* hydroxylated m-ZrO2(001) with 7.5 bridging OH/nm², band of the O-H stretch of hydrogen-bonded OH bonded to two Zr (the lower in wavenumber of 2 such; one mode per cell) at the reacting site after the step O-H* + SiMe3(NMe2) → O-SiMe3* + HNMe2, cell area 1.1 nm²: DFT-PBEsol (remark: the product may have lower forms) bond length averaged over the stretching bonds 1.007 angstrom
* dissociation of adsorbed Mo(CO)6 into adsorbed Mo(CO)5 and CO on the Si-terminated (112) surface of tetragonal MoSi2 carrying 6.1 Cl atoms per nm², surface cell area 1.65 nm²: optB88-vdW//rev-vdW-DF2 (remark: the same calculation in rev-vdW-DF2 missed its lab check on clean surfaces' barriers; the surface itself rearranges; the search may have missed a lower arrangement of the layer; may include a further rebuilding of the surface; it binds differently on the clean surface) ΔEa,app (covered − clean), with gas-phase reference states 0.76 eV
* hafnium(IV) silicate (I4_1/amd, No. 141), vanadium substituting for Hf, total magnetic moment 0 μB for q = +1 and 1 μB for q = 0: DFT-r2SCAN (remark: such barriers missed their lab check, and real ones can be far lower) Eb,p (classical, CC diagram, q = 0 before capture) 0.03 eV, nonradiative hole capture barrier in the Marcus approximation, charge state 0 before capture 0.02 eV
* a-In-Ga-O (cation ratio In:Ga = 1:1), Ga atom (bonded to 4 O; 1.94 Å from the defect) at an O vacancy (charge +2; the missing O was bonded to 1 In and 2 Ga; nearest metals Ga at 1.9 Å, Ga at 2.1 Å, In at 2.4 Å, In at 3.4 Å and In at 3.6 Å): DFT-r2SCAN (remark: not checked against measurements; a learned potential made the glass; without the cell's charged background, about 0.2 eV higher per unit of positive charge; with the core hole its sign may differ) Ga 1s BE shift (initial state only) vs. mean Ga BE of the defect-free film 0.14 eV, initial-state Ga 1s core-level binding energy shift relative to the same atom in the defect-free structure 0.15 eV